Q: What does r2SCAN with hybrid band edges give for a film of MgO<sub>0.86</sub>N<sub>0.1</sub> on Si (remark: a learned potential made the glass; this method failed its lab check)?
A: The conduction-band offset ΔE<sub>c</sub> (barrier for electrons) is 0.842 eV and the valence-band offset ΔE<sub>v</sub> (barrier for holes) is 2.226 eV.

Q: What does r2SCAN+rVV10 with HSE06 band edges give for the I4/mmm TiAl<sub>3</sub>(101)/P-6m2 InSe(0001) interface (remark: this method failed a lab check: a barrier's change between two metals on one substrate)?
A: The n-SBH is 0.58 eV and the p-SBH is 0.53 eV.

Task: estimate the r2SCAN+rVV10 with HSE06 band edges result for 1L PtS<sub>2</sub>/RuO<sub>2</sub>(110) (remark: this method failed a lab check: a barrier's change between two contacts, against spectra).
Answer: n-SBH 1.316 eV and p-SBH 1.335 eV

Task: estimate the r2SCAN+rVV10 with HSE06 band edges result for Pm-3m TmTl(111) on R-3m YOF(0001) (remark: this method failed a lab check: a barrier's change between two metals on one substrate; 4f levels left out).
Answer: n-SBH 0.80 eV and p-SBH 5.86 eV

Task: estimate the HSE06 result for interfacial boron impurity on silicon lattice sites, CoSi(001) on Si(001) (1.35 x 10^14 cm^-2) (remark: an idealized interface; the same calculation in r2SCAN failed its lab check).
Answer: electron barrier height 0.94 eV and p-type Schottky barrier height 0.21 eV

Task: estimate the r2SCAN+rVV10 with HSE06 band edges result for the Pnma Ir<sub>2</sub>Si(010)/P3<sub>1</sub>21 Te(10-10) interface (remark: this method failed a lab check: a barrier's change between two metals on one substrate).
Answer: n-SBH 0.39 eV and p-SBH 0.02 eV

Task: estimate the r2SCAN+rVV10 with HSE06 band edges result for the P6<sub>3</sub>/mcm Hf<sub>5</sub>Si<sub>3</sub>(10-10)/P4<sub>1</sub>2<sub>1</sub>2 MgAs<sub>4</sub>(100) interface (remark: this method failed a lab check: a barrier's change between two metals on one substrate).
Answer: n-SBH 1.03 eV and p-SBH 0.37 eV

Q: What does r2SCAN with HSE06 band edges give for Yb on BeTe(110) (remark: this method failed a lab check: a barrier's change between two contacts on one III–V crystal; this method failed a lab check: a barrier's change between two nitrides or other such compounds on Si or Ge)?
A: The n-SBH is 0.92 eV and the p-SBH is 1.49 eV.